Calculated properties

[r²SCAN] Mn2 S8 Zr3 (C2/m): net magnetic moment = 0.00 μB/atom
[r²SCAN] Cu1 P3 W2 (C2/m): mean Bader basin volume (W) = 13.9 Å³, mean Bader basin volume (Cu) = 10.2 Å³, mean Bader basin volume (P) = 16.2 Å³
[r²SCAN] Ba6 Pd2 Pt1 Rh1 (R3): field gradient Vzz (Rh) = -1.73 ×10²¹ V/m², field gradient's asymmetry (Rh) = 0.00
[r2SCAN+rVV10] Pa1 Te5 Tl5 (C2/m): energy above hull = 66 meV/atom, cohesive energy = 3.31 eV/atom, density = 7.53 g/cm³, formation energy with spin-orbit coupling = -0.439 eV/atom
[r²SCAN] As1 Hf1 Sb1 Ti1 (P63mc): mean interband ε2 from 800 to 2500 nm = 33
[r²SCAN] Au5 Ca1 In1 (I-4m2): mean Bader basin volume (Ca) = 13.7 Å³, mean Bader basin volume (Au) = 22.1 Å³, mean Bader basin volume (In) = 16.0 Å³
[r2SCAN+rVV10] Ba3 Ga2 Te6 (C2/c): electrons per atom (filled shells, Ba 5p) = 6.0, band centre from the valence band top (filled shells, Ba 5p) = -13.29 eV, electrons per atom (filled shells, Ga 4s) = 1.1, band centre from the valence band top (filled shells, Ga 4s) = -6.92 eV, electrons per atom (filled shells, Ga 4p) = 2.0, electrons per atom (filled shells, Te 5s) = 1.8
[r²SCAN] C2 Ga1 Zr4 (Cmcm): unscreened plasma energy of free electrons = 3.38 eV, least unscreened plasma energy over polarisations = 2.46 eV, lowest plasmon = 18.02 eV, sunlight absorbed by an opaque piece = 52 %, daylight through a 10 nm film = 31 %, width of hyperbolic range = 0.00 eV